a-SiO<sub>2</sub> with 4.1 F atoms/nm², etch step (*O)2SiF2 + HF(g) + HF(g) → (*O)SiF3 + *OH + HF(g) (HF breaking the Si-O back bond, with a second HF as the proton's relay; once the site has reacted with 1 HF), at the Si that starts bonded to F at 1.56, F at 1.57, O at 1.60 and O at 1.60 Å, whose 1.60 Å bond breaks, 1.45 nm² cell by HSE06-D3(BJ)//r²SCAN+rVV10 with a ωB97M-V cluster correction (remark: r2SCAN+rVV10 missed its lab check on barriers; a higher saddle may lie on the way; one patch of a glass that a learned potential made; one site of one small amorphous model; the surface is metastable, as it has a lower form) => ΔE‡ relative to the adsorbed reactants 0.98 eV, ΔE‡ measured from the separated reactants 0.24 eV, E(TS) − E(adsorbed products) 1.23 eV